rhombohedral LaAlO3 in R-3c, Ni on Al's site, net spin 0 μB at charge +1 and 1 μB at charge 0 / HISS (remark: such barriers missed their lab check, and real ones can be far lower) / Marcus-theory energy barrier to electron capture, initial charge +1 2.32 eV / classical hole capture barrier at charge 0 from the configuration coordinate diagram 0.01 eV / Marcus-theory energy barrier to hole capture, initial charge 0 0.01 eV
the reaction SiOC(CH3)(CHC(CH3)(O))* → acac* + Si* on Pt(111), acac: acetylacetonate / optB88-vdW//rev-vdW-DF2 (remark: the same calculation in rev-vdW-DF2 missed its lab check) / transition-state energy relative to the adsorbed reactant 0.88 eV
fluorinated monoclinic ZrO₂(001) with 7.5 bridging F per nm², recoil ejection of ZrF2 from the surface, whole ZrF₂ group kicked away from the surface along its normal, ligands shared with neighbours included, 4 Zr-O and 2 F-Zr surface bonds, Zr 1.14 Å below the topmost atom, 1.07 nm² slab cell at 0 K / r2SCAN molecular dynamics (remark: not checked against measurements) / outward E_kin of ZrF₂O after escape (estimate for 13.88 eV recoil) 0.75 eV / outward E_kin of ZrF₂O after escape (estimate for 14.36 eV recoil) 1.39 eV / outward E_kin of ZrF₂O after escape (estimate for 23.93 eV recoil) 10.84 eV
AbbA AbbA-stacked parallel bilayer GaS, under a normal load of 1 GPa, stacking sequence read from the bottom, uppercase = anion / optB86b-vdW (remark: not checked against measurements) / enthalpy (energy) relative to the AbbA BccB stacking 106.51 meV per unit cell / vertical separation between the closest atomic planes of neighboring layers 3.549 Å